Computed values

Ge₃Br₂I₄ (space group P-3m1); rev-vdW-DF2 (remark: without LO-TO splitting); top zone-centre optical mode: 189 cm-1
CuCo₂AlO₄ (space group C2/m); PET-OMAD-S (machine-learned potential) (remark: without LO-TO splitting); top zone-centre optical mode: 619 cm-1
ordered Ge₁.₅Si₁.₅P₄ (space group C2); PET-MAD-S 1.6 (machine-learned potential) (remark: without LO-TO splitting); top zone-centre optical mode: 487 cm-1
ordered Si₀.₂₅Ge₀.₇₅ (space group Cmcm); DFT-LDA (remark: without LO-TO splitting); top zone-centre optical mode: 397 cm-1
ordered Ba₀.₅Sr₀.₅TiO₃ (space group R3m), biaxially strained by -1% in the (0001) plane; GGA-PBEsol (remark: without LO-TO splitting); top zone-centre optical mode: 807 cm-1
WMoSe4 (space group P-6m2), +2% biaxial strain in the (0001) plane, other dimensions held; rev-vdW-DF2 (remark: without LO-TO splitting); top zone-centre optical mode: 336 cm-1
ordered Ga₁.₅Al₀.₅AsBi (space group Cm); r²SCAN (remark: without LO-TO splitting); top zone-centre optical mode: 347 cm-1
Sr₂CaO₃ (space group P-3m1), biaxially strained by +2.4% in the (0001) plane; rigid-ion Morse (force field) (remark: without LO-TO splitting); top zone-centre optical mode: 486 cm-1